First-principles data

[RPBE//rev-vdW-DF2] dissociation of adsorbed SiH3N(CH3)2 into adsorbed SiH2N(CH3)2 and H on the Ni/Si-terminated NiSi(111) surface (remark: the saddle has no imaginary mode on a rigid slab; it probably has a faster way to split; the saddle is mainly another motion than the bond's breaking): activation energy (E_a) relative to the adsorbed reactant state = 0.12 eV, E_a,app (from the gas-phase reactant) = 0.03 eV
[DFT (PBEsol)] rutile TiO2 with 1 Mg_Ti and 1 V_O per 8-f.u. cell, single-domain (110) film at 0 K, biaxial strain of +2%, lowest-energy atomic arrangement found, space group P1, ideal rutile basis with a ≤ b, constant-strain values (remark: the same calculation in r2SCAN+rVV10 missed its lab check; for one orientation of the dopants; the cell is polar, so this may be a frozen ferroelectric's response; undoped rutile TiO2 comes out much too soft): lowest eigenvalue of ε(0) = 48.5, intermediate principal value of the static permittivity tensor = 57.4, maximum principal static relative permittivity = 231
[RPBE//r2SCAN+rVV10] hydroxylated monoclinic HfO2 (001) surface with 7.6 bridging OH/nm², after uptake of 3.8 HCl/nm², 1.05 nm² supercell: shift of the vacuum level from the unmodified surface, relative to the potential deep in the slab = 1.22 eV
[ωB97M-V//r2SCAN+rVV10] Si(100)-(2×1):H with one H on each dimer atom, etch step (*Ge)(*Si)(*SiH)SiF + HF(g) → (*Ge)(*Si)SiF2 + *SiH2 (HF breaking the Si-Si dimer bond; Ge in place of one of the site's Si neighbours), 1.18 nm² supercell (remark: r2SCAN+rVV10 missed its lab check on barriers): barrier height measured from the adsorbed state = 1.62 eV, transition state energy with respect to the separated reactants = 1.25 eV, reverse activation energy = 2.89 eV
[DFT (LDA)] ML GeS (structure type: SnS), biaxially strained by -4%, homogeneous polarization reversal with the lattice clamped (remark: not checked against measurements): ferroelectric switching barrier = 24.25 meV per 4-atom cell
[ωB97M(2) with measured sublimation enthalpies] reaction Rh(C2H4)2Cp(g) + 1/4 CH3OH(g) → Rh(s) + 2 C2H4(g) + 5/2 C2H2(g) + 1/4 CO(g) + 1/2 H2(g) (remark: the same calculation in ωB97M-V missed its lab check): ΔH_rxn(298 K) = 5.38 eV
[LAK on r2SCAN geometries] melt-quenched amorphous InGaZnO4 (quench rate 3 K/ps), O atom (bonded to 2 In, 1 Ga and 1 Zn; 3.24 Å from the defect) at an O vacancy holding one H (charge +1; as H on metal; the missing O was bonded to 3 In and 1 Zn; nearest metals Zn at 2.0 Å, In at 2.0 Å, In at 2.7 Å, In at 3.1 Å and Ga at 3.3 Å) (remark: such values missed their lab check; a learned potential made the glass): oxygen-17 quadrupolar coupling C_Q = 1.41 MHz
[scalar-relativistic PBE0] pair of neutral Se and Bi atoms in vacuum, CM-frame energies, classical scattering off the repulsive wall of the lowest electronic state found (remark: not checked against measurements): momentum-transfer cross section at 100 eV = 5.31 Å², momentum-transfer cross section at 300 eV = 3.40 Å², momentum-transfer cross section at 1000 eV = 1.94 Å², momentum-transfer cross section at 3000 eV = 1.06 Å²
[r2SCAN+rVV10//rev-vdW-DF2] reaction Ru(EtCp)(dmpd)* → Ru(EtCp)* + dmpd* on Ru(0001) precovered with 5.0 H per nm², 1.59 nm² cell, dmpd: 2,4-dimethylpentadienyl (remark: the same calculation in rev-vdW-DF2 missed its lab check on clean surfaces' barriers; the search may have missed a lower arrangement of the layer; DFT didn't follow the whole path): activation energy (E_a) relative to the adsorbed reactant state = 0.63 eV
[r2SCAN+rVV10] clean molybdenum (110) surface, reaction [C5H7O2]* + Mo(CO)6 → [C5H7O2]Mo(CO)5* + CO at a full inhibitor layer of acetylacetone (enol) (bound by Hacac → C5H7O2* + ½ H2; 3.3 per nm²), less one molecule per cell,, surface cell area 1.54 nm² (remark: not checked against measurements; other bonds change too): E(adsorbed products) − E(separated reactants) = -1.95 eV, energy of the separated products relative to the separated reactants = -1.96 eV
[transition-state theory on ωB97M-V//PBE0-D3(BJ)] gas-phase reaction W(NEtMe)6 + H2O → W(NEtMe)5(OH) + HNEtMe (remark: not checked against measurements; the barrier from the reactants' complex may be much higher): log10 of the rate per molecule in s⁻¹ at a co-reactant partial pressure of 100 Pa and 200 °C = -19.1, log10 of the rate per molecule in s⁻¹ at a co-reactant partial pressure of 100 Pa and 300 °C = -15.6, log10 of the rate per molecule in s⁻¹ at a co-reactant partial pressure of 100 Pa and 400 °C = -13.0
[ωB97X-D3(BJ)] gaseous HfBr(NMe2)3⁻, doublet, anion of: bromotris(dimethylamido)hafnium (remark: the ion is at best metastable): distance between the hafnium and bromine atoms = 2.697 Å, shortest centre–ligand Hf–N bond distance = 2.070 Å, center-to-ligand d_max(Hf–N) = 2.106 Å, narrowest Br–Hf–N angle = 94 °, θ_max(Br–Hf–N) = 159 °, smallest angle between two Hf–N bonds at the same Hf atom = 94 °
[optB88-vdW//rev-vdW-DF2] reaction Ti(N(CH3)2)4(g) + 2 SiHCl3(g) → TiSi2(s) + 4 CH3NCH2(g) + 6 HCl(g) (remark: this method missed its lab check, putting depositions too far uphill): electronic contribution to the reaction energy = 10.04 eV, Gibbs free energy of reaction at 200 °C and 1 bar partial pressure of each gas = 4.66 eV, Gibbs free energy of reaction at 300 °C and 1 bar partial pressure of each gas = 3.68 eV, Gibbs free energy of reaction at 400 °C and 1 bar partial pressure of each gas = 2.70 eV
[LC-ωPBE-D3(BJ)/SMD//B3LYP-D4 with no outer waters] the aqueous conversion of [BiF2(OH)(H2O)2] (distorted square pyramidal, singlet) to [BiF2(OH)(H2O)3] (octahedral, singlet), balanced by liquid water (remark: not checked against measurements): change in standard Gibbs free energy at 25 °C = 12.0 kJ mol⁻¹
[PBEsol ΔSCF on r2SCAN+rVV10 geometries] α-cristobalite SiO2(101) with 2.4 OSiMe3 and 2.4 OH per nm², C atom (in C5H2F6O2; bonded to O and 2 C, and to C of the surface) of reacted hexafluoroacetylacetone (enol) (turned into C6H5F6O2 (with CH3 from the slab, on Si)), coverage 0.61 per nm² (remark: not checked against measurements; one of several forms of this termination; other products may be lower): relative C 1s binding energy (zero at C bonded to O and 2 C in Hhfac vapour, 1.31, 1.36 and 1.52 Å from the neighbouring heavy atoms) = -1.93 eV
[PBE0-D3(BJ)/SMD//B3LYP-D4] reaction NH2OH + Si(OH)(SiH3)3 → Si(OH)(ONH2)(SiH3)2 + SiH4 in aqueous solution, pure water as a continuum only, non-dissociated solutes at 1 mol/L (remark: checked against only a few measurements): ΔG_rxn at 25 °C = -67.5 kJ mol⁻¹
[rev-vdW-DF2] cubic Ni3Al4 (Ia-3d) (remark: not checked against measurements): free energy of formation at 200 °C from harmonic phonons = -0.616 eV/atom, free energy of formation at 300 °C from harmonic phonons = -0.612 eV/atom, free energy of formation at 400 °C from harmonic phonons = -0.608 eV/atom
[HSE06 on r2SCAN geometries] amorphous InGaZnO_x (In/Ga/Zn molar ratio 1/1/2), Zn atom (bonded to 4 O; 3.22 Å from the defect) at an O vacancy holding two H (charge +2; as one H on metal and a hydroxyl; the missing O was bonded to 1 In and 3 Zn; nearest metals Zn at 2.0 Å, Zn at 2.0 Å, In at 2.1 Å, Zn at 2.4 Å and Zn at 3.6 Å) (remark: such values missed their lab check; a learned potential made the glass): ⁶⁷Zn quadrupole coupling constant (C_Q) = -19.2 MHz
[r2SCAN+rVV10] 180° DW on (10-10) in wurtzite-type Ga0.750Y0.250N, IDB* zigzag wall, one random alloy configuration, 216-site supercell: mean Ga bond length inside a domain = 1.971 Å, mean Y bond length inside a domain = 2.255 Å, mean bond length d_av of Ga in the domain-wall layer = 1.963 Å, mean bond length d_av of Y in the domain-wall layer = 2.266 Å
[DFT (r2SCAN)] CsCl-type IrAl(110) / about 10 Å of melt-quenched TaN / CsCl-type IrAl(110) junction, 3 small samples computed, value for the lowest in energy, bottom layer written first and top layer last, close-packed atomic rows parallel (remark: this method missed its lab check; a learned potential made the glass): unrelaxed work of separation at the weakest rigid cut = 4.24 J/m^2, work of separation with relaxation, at the weakest rigid cut = 3.72 J/m^2, rigid work of separation (between the lower IrAl and the TaN) = 5.00 J/m², rigid work of separation (between the TaN and the upper IrAl) = 4.67 J/m²
[PBE0-D3(BJ)/SMD//B3LYP-D4] splitting of Zn(OH)(H2O)2-OIn(OH)2(H2O) at the Zn-O linkage by aqueous HCl etchant (cluster model for IGZO, ITO and other In, Ga, Zn or Sn oxides), microsolvated by 3 additional H2O, c(preassociated etchant) = 1 mol/L, entering ligand first adds to the metal center (remark: this method missed its lab check; the change with temperature is unreliable; the metal has fewer neighbors than in many solids, so may react far more easily than its film; the metal may hold too few waters; ωB97M-V's barriers on metals are below measured ones; forms with a further bridge, which can be much lower, were left out): log10 of the per-bond transition state theory rate in s⁻¹ at 80 °C with 1 M preformed etchant complex = 8.2
[r2SCAN+rVV10//rev-vdW-DF2] Al/Sc-terminated Al3Sc(111) surface with adsorbed Al(CH3CH(CH2)CH3)2Cl (remark: the same calculation in rev-vdW-DF2 missed its lab check on binding energies): adsorption free energy in the harmonic approximation at 200 °C and 10 Pa = -0.49 eV, adsorption free energy in the harmonic approximation at 300 °C and 10 Pa = -0.19 eV, adsorption free energy in the harmonic approximation at 400 °C and 10 Pa = 0.11 eV
[LAK on r2SCAN+rVV10 geometries] 2H-WSe2 (P63/mmc) with Nb on 12.5% of the W sites (2.0×10²¹ cm⁻³), bulk layered crystal, periodic array of neutral dopants, at the undoped r2SCAN+rVV10 lattice, no spin-orbit coupling (remark: not checked against measurements): Nb share of the CB edge = 3.1 %, E_c(minority spin) − E_c(majority spin) = 0.014 eV
[PBE0-D3(BJ)//ωB97X-D3(BJ)] gas-phase dissociative ionization e⁻ + Ru(CO)(PMe3) → Ru(CO) + PMe3⁺ + 2 e⁻ (remark: not checked against measurements; a ground state's spin is unsure): minimum energy thermochemically required for the reaction at 0 K = 9.37 eV
[LAK + defect scattering theory] cubic Cu (Fm-3m), Ti_Cu center: residual resistivity per atomic percent in the dilute limit = 11.4 μΩ cm per at.%
[ωB97X-D3(BJ)] gaseous SiH2(SiMe3)⁻, singlet, anion of: dihydrido(trimethylsilyl)silicon: zero-point energy correction = 3.408 eV
[hybrid DFT (HSE06)] interstitial O in the SiO2/Si(110) interface region, 0.7 Å into the Si from interface 1, bonded to 2 Si at charge 0 (remark: one site in one model): M_tot (spin) for charge state 0 = 0.00 Bohr magnetons, O–Si bond length, the shortest bond of the O atom, in charge state 0 = 1.606 Å, IAO atomic charge of O for the defect in charge state 0 = -0.91 e
[r2SCAN with HSE06 band edges] orthorhombic Si2ON2 (Cmc21), F_N center, dopant-favourable growth limit, (Δμ_F, Δμ_N) = (-4.26, -2.29) eV with respect to the elements (remark: an unsure finite-size correction; not checked against measurements): energy of formation for net charge -3 with the electron chemical potential at the VBM = 20.34 eV
[DFT (PBEsol)] hexagonal Co (P63/mmc), decohesion at a (0001) layer of gallium atoms substituting for cobalt, Γ_Ga = 4.78 nm⁻² (1 per 4 primitive 2D cells), cell charge q = 0, cleaved between atomic planes spaced by 1.98 Å (remark: not checked against measurements): change in work of separation per Ga solute atom vs. the undoped crystal, without surface relaxation = -0.82 eV, peak tensile stress in unrelaxed cleavage = 32.6 GPa, relative shift of the maximum traction from the pure-crystal value = -10.1 %
[r2SCAN-D4//ωB97X-D3(BJ)] Mn(OAc)⁺ + OAc⁻ channel in the electron-impact ion-pair dissociation of gas-phase Mn(OAc)2 (remark: not checked against measurements): minimum energy thermochemically required for the reaction at 0 K = 8.70 eV
[transition-state theory on r2SCAN+rVV10] otherwise H-covered Si(001)-2×1 with rebonded SB steps, reaction Si2H6(g) → Si2H5* + H* (dissociative adsorption) at two neighbouring rebonded atoms at a step's foot (bare Ge and bare Ge), 4.73 nm² cell (remark: this method missed its lab check on barriers): log10 of the rate in s⁻¹ per unoccupied site for gas-phase reactant at 1 Torr crossing the barrier at 400 °C = 4.1, log10 of the rate in s⁻¹ per unoccupied site for gas-phase reactant at 1 Torr crossing the barrier at 600 °C = 3.6, log10 of the rate in s⁻¹ per unoccupied site for gas-phase reactant at 1 Torr crossing the barrier at 800 °C = 3.3, log10 of the rate in s⁻¹ per unoccupied site for gas-phase reactant at 1 Torr crossing the barrier at 1000 °C = 3.1, log10 k_ads→TS (k in s⁻¹) at 400 °C = 11.4, log10 k_ads→TS (k in s⁻¹) at 600 °C = 11.5
[DFT (PBEsol)] 8-formula-unit perovskite SrTiO3 cell containing 2 Sc in place of Ti and 1 vacant O site, most favorable arrangement found, cell and ions relaxed, space group P1, pseudo-cubic axes with a ≤ b ≤ c, monodomain fixed-strain response at 0 K (remark: the same calculation in r2SCAN+rVV10 missed its lab check; seems to include a switch that may be irreversible; the cell is polar, so this may be a frozen ferroelectric's response; omits the quantum motion that keeps real SrTiO3 non-polar): effective dielectric constant along the b axis over a ±1 MV/cm field range = 160, polarization change ΔP along b under a field of 1 MV/cm applied in the stiffer sense = 7.34 μC/cm², stored energy density U under an electric field of 1 MV/cm in the less polarizable sense along b = 3.12 J/cm³, change in polarization on applying 1 MV/cm along the softer of the ±b directions = 20.76 μC/cm², stored energy density U under an electric field of 1 MV/cm in the more polarizable sense along b = 3.10 J/cm³